| Crystal | Symmetry | Case | Method | Remark | Result |
|---|---|---|---|---|---|
| aqueous Si-Si cleavage reaction between HF and the SiH₂(SiH₃)-SiH₃ cluster model of silicon | - | explicit solvation by 6 further H2O, 1 mol dm⁻³ etchant, direct mechanism involving no adduct, as an alternative to the lowest route found | ωB97M-V/C-PCM//B3LYP-D4 | this method missed its lab check | Gibbs free energy of activation ΔG‡ at 25 °C for the greatest climb from the reactants or any previously reached minimum 120.9 kJ mol⁻¹ |
| diamond cubic Si | - | Mn-Au pair (Mnᵢ–Au_Si), charge +1, spin 3/2, about C3v symmetry, nucleus: Si with 3 Si at 2.35 to 2.37 Å, 1 Au at 2.50 Å and 1 Mn at 2.72 Å, 2.72 Å from the atom with the most spin, mean of 3 alike | DD-PBE0 on HSE06 geometries | may be spin-contaminated; sensitive to the k-mesh | Voronoi atomic spin population ρ -0.123 electrons |
| reaction Ir(C2H4)2(acac)* → Ir(CH3C(O)CC(CH3)O)(C2H4)2* + H* on Ir(111) precovered with 6.2 CH3 per nm² | - | 1.61 nm² cell, acac: acetylacetonate | optB88-vdW//rev-vdW-DF2 | the same calculation in rev-vdW-DF2 missed its lab check on clean surfaces' barriers | intrinsic activation energy of the surface step, from the adsorbed reactant 1.68 eV; TS energy vs. gas-phase reactant 0.71 eV |
| alpha-Al2O3 | R-3c | Hf on Al's site next to a vacancy of Al, in its lowest form at each charge | hybrid DFT (HSE06) | the supercell may bias an open shell's anisotropy; not checked against measurements | lowest principal elastic dipole moment at charge -1 and EF = Ev (positive sign: defect expands the lattice) 14.6 eV; second-largest principal value of the elastic dipole tensor Pij at q = -1 with the Fermi level at the valence band edge (positive sign for expansion) 21.0 eV; P_max(q = -1, EF = E_VBM), largest eigenvalue of the elastic dipole tensor (positive = expansion) 28.2 eV |
| gaseous CoCl2(thf) | - | name: dichloro(tetrahydrofuran)cobalt | ωB97M-V without VV10//ωB97X-D3(BJ) | not checked against measurements | rotationally averaged electronic polarisability in the static limit 15.7 Å³ |
| low quartz (SiO₂) | - | Au incorporated on the Si sublattice (Au_Si), most favourable atomic arrangement for each defect charge | HSEsol | depends on the cell's size; not checked against measurements | trace of the relaxation volume tensor for q = -1, EF at the VBM 45.9 Å³; defect relaxation volume in charge state -1 at EF = E_CBM 29.3 Å³; sensitivity of the defect formation energy to biaxial tensile strain in the (001) plane, charge state -1, electron chemical potential at the VBM -125 meV/%; lowest slope of formation energy vs. tensile strain among defect orientations, uniaxial stress along [100], charge -1, Fermi level at the valence band maximum -87 meV/%; maximum strain derivative of the defect formation energy over orientations, uniaxial tension along [100], charge state -1, Fermi level at the VBM 3 meV/% |
| the reaction Cu(CH3C(CH2)CH3)* → Cu* + CH3C(CH2)CH3* on Al/Cu-terminated η2-CuAl(001) (axes b < c < a) | - | - | RPBE//rev-vdW-DF2 | this method puts whole depositions too far uphill | ΔE of reaction with adsorbates at infinite separation 0.14 eV |
| gas-phase dissociative ionization e⁻ + GaMe2(NEtMe) → GaMe2⁺ + NEtMe + 2 e⁻ | - | - | CCSD(T)//ωB97X-D3(BJ) | not checked against measurements | thermodynamic energy threshold E_thr at 0 K 9.51 eV |
| ZB GaAs | - | Nb incorporated on the Ga sublattice (Nb_Ga), most favourable atomic arrangement for each defect charge | hybrid DFT (HSE06) | - | ΔE^f (q = +1, EF = Ev, hydrostatic, ΔV/V0 = -1.5%) 61 meV; ΔE^f (q = +1, EF = Ev, hydrostatic, ΔV/V0 = +1.5%) -58 meV; strain-induced change in formation energy of the defect in charge state +1 with the Fermi level at the valence band maximum, most favourable orientation, (001) biaxial strain of -2% 116 meV; strain-induced change in formation energy of the defect in charge state +1 with the Fermi level at the valence band maximum, most favourable orientation, (001) biaxial strain of +2% 12 meV; change in defect formation energy at -1% strain under uniaxial stress along [110] for charge state +1, most favorable orientation, Fermi level at the VBM 69 meV; change in defect formation energy at +1% strain under uniaxial stress along [110] for charge state +1, most favorable orientation, Fermi level at the VBM 4 meV |
| CO(ads) → C(ads) + O(ads) on Mo(110) covered with 8.9 Cl atoms nm⁻² | - | slab area 1.12 × 10⁻¹⁴ cm² per cell | optB88-vdW//rev-vdW-DF2 | the same calculation in rev-vdW-DF2 missed its lab check on clean surfaces' barriers; the surface itself rearranges; the layer rearranges into a higher form than its reference, and a lower one may exist; the barrier may be too high, as the path starts above the reactants' lowest state | reverse activation energy relative to the separately adsorbed products 2.87 eV |
| wurtzite AlN with Mg on 16.7% of the cation sites and Ti on 16.7% of the cation sites | - | (0001) film at +1% biaxial strain, one quasi-random Al32Mg8Ti8N48 cell, uniform polarization reversal through the layered hexagonal structure | r2SCAN+rVV10 | this method missed its lab check; real films switch at far lower fields | intrinsic switching field from the maximum slope of the energy path, forward 19.6 MV/cm; intrinsic coercive field from the maximum slope of the switching path, backward 19.2 MV/cm |
| sinoite (Si₂N₂O) | - | Ge incorporated on the Si sublattice (Ge_Si), total magnetic moment 0 μB for q = 0 and 1 μB for q = -1 | hybrid DFT (HSE06) | one charge is never the lowest (negative U) | ΔQ (0/-1) 3.82 amu^½ Å; maximum atomic displacement between charge states 0 and -1 0.58 Å |